HSE06 run on Cu3Ba4O6Se (space group Im-3m), neutral Se_Cu defect, 28 atoms/cell finished: near-Fermi-level density of states (DOS, window half-width ≈ 0.4 eV) = 0.131 states/eV per atom
PET-OMat-S (machine-learned potential) run on NiRh3 (space group Fmmm) finished: bulk elastic modulus = 235 GPa
HISS run on Pd3Ge (010) surface (space group Pnma), t_film = 11.6 Å (remark: doubtful: it includes the strain energy of another functional's geometry) finished: surface energy γ = 1.52 J m-2
r2SCAN run on CoPt4Ni (space group P4/mmm) finished: E_form = -0.14 eV/atom
r2SCAN run on ZnCu5O8 (space group F-43m), neutral Zn_Cu defect (4-fold site), 28 atoms/cell finished: near-Fermi-level density of states (DOS, window half-width ≈ 0.4 eV) = 0.272 states/eV per atom, DOS spin polarization near EF = 57.35 %, net spin magnetic moment per cell = 15 μB, maximum local spin moment = 1.009 μB
HSEsol run on ScZrPSe (space group R3m), neutral Se vacancy, 52-atom cell finished: near-Fermi-level density of states (DOS, window half-width ≈ 0.4 eV) = 0.291 states/eV per atom
PBEsol run on CoNb (010) surface (space group Pnma), t_film = 5.9 Å finished: workfunction = 4.55 eV
r2SCAN+D3(BJ)-ATM run on InAg2Ca (110) surface (space group Fm-3m), t_film = 4.9 Å (remark: doubtful) finished: workfunction = 3.11 eV
r2SCAN run on Zn5CdO6 (space group Cm) finished: average bond length from Zn to its 4 closest atoms = 1.987 Å
HSE06 run on HgCd4Te2Se3 (space group Cm) finished: theoretical band gap = 0.60 eV
HSE06 run on InLiFr2Cl6 (space group Fm-3m) finished: theoretical largest spacing between adjacent energy levels near the Fermi level = 4.291 eV, theoretical electronic gap between occupied and empty levels = 4.291 eV
r2SCAN+rVV10 run on Ga2AlAs3 (space group R3), neutral Al vacancy (site 1 of 2), 48-atom cell, from the pure elements (remark: doubtful: it includes the strain energy of another functional's geometry) finished: formation energy = 4.34 eV
r2SCAN+SOC run on Hg6SSe2Te3 (space group P1), I_Te defect (site 1 of 3), substituted fraction x = 1/9 (remark: doubtful: it includes the strain energy of another functional's geometry) finished: substitution energy = -0.01 eV
PET-MAD-S 1.6 (machine-learned potential) run on In3AlAs2Sb2 (space group Cm), Te substituting for Sb (site 3 of 4), 1 in 8 finished: substitution energy = -0.53 eV
r2SCAN run on IrB3 (11-20) surface (space group P-6m2), t_film = 5.8 Å (remark: doubtful) finished: near-Fermi-level density of states (DOS, window half-width ≈ 0.2 eV) = 0.354 states/eV per atom
MS-B86bl run on MoNbN2 (11-20) surface (space group P63/mmc), t_film = 7.2 Å finished: theoretical band gap = 0.00 eV